{"compound": "Zr4AlAs", "space_group": "P4/mcc", "method": "r²SCAN", "Al–Al nearest-neighbor distance [Å]": 2.75, "As–As nearest-neighbor distance [Å]": 2.75, "NN Zr–As separation [Å]": 2.84}